Compound	Functional	Remark	Ta monovacancy formation energy [eV]	Self-interstitial formation energy in Ta [eV]
Ta self-diffusion along the Σ9 (114)[1-10] symmetric tilt grain boundary in bcc Ta	r2SCAN meta-GGA	this method missed its lab check; may depend on the cell's width	1.48	0.97